Calculated properties

[PBE0-D3(BJ)//ωB97X-D3(BJ)] insertion reaction SiH3N(CH3)2 + SiF2 → CH3N(CH3)SiH2SiHF2 in the gas phase: H(products) − H(reactants) at 298 K = -135.1 kJ mol⁻¹
[r2SCAN+rVV10//PBE0-D3(BJ)] gas-phase reaction CH3CH(CH3)NCHCH3 → CH3CHNCHCH3 + CH3 (remark: not checked against measurements): 298 K enthalpy of reaction = 274.5 kJ mol⁻¹
[r2SCAN-D4//PBE0-D3(BJ)] the gas-phase reaction W(OtBu)6 + NH3 → W(NH2)(OtBu)5 + tBuOH (remark: not checked against measurements): molar enthalpy of reaction, Δ_rH_m, at 298 K = 44.6 kJ mol⁻¹
[PBE0-D3(BJ)] gas-phase reaction Rh(iPr-amd)3 + NH3 → Rh(NH2)(iPr-amd)2 + HiPr-amd, iPr-amd: N,N'-diisopropylacetamidinato (remark: not checked against measurements): molar enthalpy of reaction, Δ_rH_m, at 298 K = 131.2 kJ mol⁻¹, ΔS_rxn at 298 K and 1 bar = 101 J/(mol K)
[CCSD(T)//PBE0-D3(BJ)] gas-phase reaction ZnMe2 + HF → ZnMeF + CH4 (remark: not checked against measurements): molar enthalpy of reaction, Δ_rH_m, at 298 K = -95.7 kJ mol⁻¹
[ωB97M-V//PBE0-D3(BJ)] gas-phase reaction Al(C2H5)F2 → Al(CH2)F2 + CH3 (remark: not checked against measurements): 298 K enthalpy of reaction = 350.5 kJ mol⁻¹
[PBE0-D3(BJ)] the gas-phase reaction B(NEt2)3 + NH3 → B(NH2)(NEt2)2 + HNEt2 (remark: not checked against measurements): molar enthalpy of reaction, Δ_rH_m, at 298 K = -4.5 kJ mol⁻¹, ΔS_rxn at 298 K and 1 bar = 50 J/(mol K)
[optB88-vdW//PBE0-D3(BJ)] gas-phase reaction AlH2(MeCp) → AlH2 + MeCp (remark: not checked against measurements): 298 K enthalpy of reaction = 304.8 kJ mol⁻¹
[r2SCAN-D4//PBE0-D3(BJ)] the gas-phase reaction SiI3CH2CHCH2 → CH2CHCH2 + SiI3 (remark: not checked against measurements): 298 K enthalpy of reaction = 245.0 kJ mol⁻¹
[ωB97M-V//ωB97X-D3(BJ)] exchange reaction TiF4(g) + AlH(CH3)2(g) → TiHF3(g) + Al(CH3)2F(g) (remark: not checked against measurements): H(products) − H(reactants) at 298 K = -5.6 kJ mol⁻¹, Gibbs free energy of the products relative to the reactants at 100 °C and 1 bar = -11.5 kJ mol⁻¹, Gibbs free energy of the products relative to the reactants at 200 °C and 1 bar = -13.1 kJ mol⁻¹, Gibbs free energy of the products relative to the reactants at 300 °C and 1 bar = -14.6 kJ mol⁻¹, Gibbs free energy of the products relative to the reactants at 400 °C and 1 bar = -16.1 kJ mol⁻¹
[ωB97M-V//PBE0-D3(BJ)] gas-phase reaction SnCl3(NEtMe) → SnCl3(NHMe) + C2H4 (remark: not checked against measurements): molar enthalpy of reaction, Δ_rH_m, at 298 K = 82.8 kJ mol⁻¹, free energy change ΔG for the reaction at 298 K, 1 bar = 31 kJ mol⁻¹, free energy change ΔG for the reaction at 500 K, 1 bar = -5 kJ mol⁻¹, free energy change ΔG for the reaction at 700 K, 1 bar = -41 kJ mol⁻¹
[PBE0-D3(BJ)] gas-phase reaction Hf(OtBu)4 → Hf(OH)(OtBu)3 + Me2C=CH2 (remark: not checked against measurements): molar enthalpy of reaction, Δ_rH_m, at 298 K = 78.1 kJ mol⁻¹, ΔS_rxn at 298 K and 1 bar = 178 J/(mol K)
[PBE0-D3(BJ)] gas-phase reaction GaMe2(NMe2) → GaHMe2 + MeN=CH2 (remark: not checked against measurements): molar enthalpy of reaction, Δ_rH_m, at 298 K = 152.7 kJ mol⁻¹, ΔS_rxn at 298 K and 1 bar = 171 J/(mol K)
[PBE0-D3(BJ)//ωB97X-D3(BJ)] exchange reaction SiBr4(g) + Al(CH3)2Cl(g) → SiBr3Cl(g) + Al(CH3)2Br(g) (remark: not checked against measurements): H(products) − H(reactants) at 298 K = -4.4 kJ mol⁻¹
[PW6B95-D3(BJ)//ωB97X-D3(BJ)] the gas-phase protolysis Rh(acac)3 + HCl → Rh(acac)2Cl + Hacac, Hacac: acetylacetone (enol), acac: acetylacetonate (remark: the same calculation in ωB97M-V missed its lab check on transition metals' reaction enthalpies): H(products) − H(reactants) at 298 K = 70.4 kJ mol⁻¹
[ωB97M-V//ωB97X-D3(BJ)] gas-phase reaction Si(CH3)2(N(CH3)2)2 + B(OH)(OSiH3)2 → Si(CH3)2(N(CH3)2)(OB(OSiH3)2) + HN(CH3)2, second reactant: a molecular model of boron's hydroxyl; surface modeled: silica (remark: not checked against measurements): H(products) − H(reactants) at 298 K = -59.3 kJ mol⁻¹, Gibbs free energy of the products relative to the reactants at 100 °C and 1 bar = -56.8 kJ mol⁻¹, Gibbs free energy of the products relative to the reactants at 200 °C and 1 bar = -55.7 kJ mol⁻¹, Gibbs free energy of the products relative to the reactants at 300 °C and 1 bar = -54.5 kJ mol⁻¹, Gibbs free energy of the products relative to the reactants at 400 °C and 1 bar = -53.1 kJ mol⁻¹
[CCSD(T)//ωB97X-D3(BJ)] reaction ScBr3(g) + SiH2Cl2(g) → Sc(SiHCl2)Br2(g) + HBr(g) (remark: not checked against measurements): H(products) − H(reactants) at 298 K = 153.4 kJ mol⁻¹
[rev-vdW-DF2//PBE0-D3(BJ)] gas-phase reaction AlCpI2 → AlCp + I2 (remark: not checked against measurements): 298 K enthalpy of reaction = 266.3 kJ mol⁻¹
[CCSD(T)//PBE0-D3(BJ)] the gas-phase reaction Ir(MeCp)(cod) + H2 → IrH(cod) + MeCpH, cod: 1,5-cyclooctadiene (remark: not checked against measurements): molar enthalpy of reaction, Δ_rH_m, at 298 K = 243.9 kJ mol⁻¹
[r2SCAN-D4//ωB97X-D3(BJ)] reaction AlH(CH3)2(g) + Si2Cl6(g) → AlH(SiCl3)(CH3)(g) + SiCl3CH3(g) (remark: not checked against measurements): H(products) − H(reactants) at 298 K = -29.0 kJ mol⁻¹
[rev-vdW-DF2//PBE0-D3(BJ)] gas-phase reaction IrF5 → IrF4 + F (remark: not checked against measurements): 298 K enthalpy of reaction = 231.9 kJ mol⁻¹
[PW6B95-D3(BJ)//ωB97X-D3(BJ)] reaction Ir(CH2CHCH2)(CO)3(g) + SiH4(g) → Ir(SiH3)(CO)3(g) + CH3CHCH2(g) (remark: not checked against measurements): H(products) − H(reactants) at 298 K = -33.0 kJ mol⁻¹
[RPBE//PBE0-D3(BJ)] gas-phase reaction cyclo[CH2CH2CH2CH2CH2CH2CHCH] → cyclo[CH2CH2CH2CHCH2CH2CHCH] + H (remark: not checked against measurements): 298 K enthalpy of reaction = 356.4 kJ mol⁻¹
[ωB97M-V//PBE0-D3(BJ)] gas-phase reaction SeH(NiPr2) → SeH2 + iPrN=CMe2 (remark: not checked against measurements): molar enthalpy of reaction, Δ_rH_m, at 298 K = -11.5 kJ mol⁻¹, free energy change ΔG for the reaction at 298 K, 1 bar = -64 kJ mol⁻¹, free energy change ΔG for the reaction at 500 K, 1 bar = -100 kJ mol⁻¹, free energy change ΔG for the reaction at 700 K, 1 bar = -135 kJ mol⁻¹
[CCSD(T)//ωB97X-D3(BJ)] SiH2I2 + SiH3 → SiH2I + SiH3I (abstraction, gas phase): H(products) − H(reactants) at 298 K = -5.7 kJ mol⁻¹
[r2SCAN-D4//PBE0-D3(BJ)] gas-phase reaction Ni(CH2CHCH2)2 → Ni(CH2CHCH2) + CH2CHCH2 (remark: not checked against measurements): 298 K enthalpy of reaction = 353.6 kJ mol⁻¹
[r2SCAN-D4//PBE0-D3(BJ)] gas-phase reaction Sn(dmap)2 + H2O → Sn(OH)(dmap) + Hdmap, dmap: 1-dimethylamino-2-propoxo (remark: not checked against measurements): molar enthalpy of reaction, Δ_rH_m, at 298 K = 43.2 kJ mol⁻¹
[PW6B95-D3(BJ)//ωB97X-D3(BJ)] the gas-phase abstraction MoI4 + SiH3 → MoI3 + SiH3I (remark: the same calculation in ωB97M-V missed its lab check on transition metals' reaction enthalpies): H(products) − H(reactants) at 298 K = -78.9 kJ mol⁻¹
[ωB97M-V//PBE0-D3(BJ)] gas-phase reaction GeH3(CF3) → GeH2 + CHF3 (remark: not checked against measurements): molar enthalpy of reaction, Δ_rH_m, at 298 K = 113.2 kJ mol⁻¹, free energy change ΔG for the reaction at 298 K, 1 bar = 67 kJ mol⁻¹, free energy change ΔG for the reaction at 500 K, 1 bar = 36 kJ mol⁻¹, free energy change ΔG for the reaction at 700 K, 1 bar = 7 kJ mol⁻¹
[CCSD(T)//PBE0-D3(BJ)] gas-phase reaction OsCp2 + HF → OsCpF + CpH (remark: not checked against measurements): molar enthalpy of reaction, Δ_rH_m, at 298 K = 252.3 kJ mol⁻¹
[ωB97M-V//ωB97X-D3(BJ)] gas-phase reaction Al(CH3CH(CH3)O)(CH3)2 + Si(OOH)(OSiH3)3 → Al(OOSi(OSiH3)3)(CH3CH(CH3)O)(CH3) + CH4, second reactant: a molecular model of a hydroperoxide; surface modeled: silica (remark: not checked against measurements; the new group bends back onto the metal, which a surface may not allow): H(products) − H(reactants) at 298 K = -193.1 kJ mol⁻¹, Gibbs free energy of the products relative to the reactants at 100 °C and 1 bar = -151.9 kJ mol⁻¹, Gibbs free energy of the products relative to the reactants at 200 °C and 1 bar = -141.2 kJ mol⁻¹, Gibbs free energy of the products relative to the reactants at 300 °C and 1 bar = -130.6 kJ mol⁻¹, Gibbs free energy of the products relative to the reactants at 400 °C and 1 bar = -120.1 kJ mol⁻¹
[r2SCAN-D4//ωB97X-D3(BJ)] the gas-phase insertion Al(CH3)2Cl + SiCl2 → Al(SiCl3)(CH3)2: H(products) − H(reactants) at 298 K = -86.1 kJ mol⁻¹